Q: What does r2SCAN+rVV10 give for a Cl atom (bonded to 3 W of the surface; one of 2 alike) of reacted BCl3 (split into BCl (on W) and 2 × Cl (on W)) on bare W(110) (coverage 0.88 per nm²) (remark: other products may be lower)?
A: The distance from Cl to the nearest surface W atom is 2.46 angstrom, the d_max(Cl–W) to the surface is 2.61 angstrom and the vertical offset Δz from the highest non-H atom of the pre-adsorption surface is 1.9 angstrom.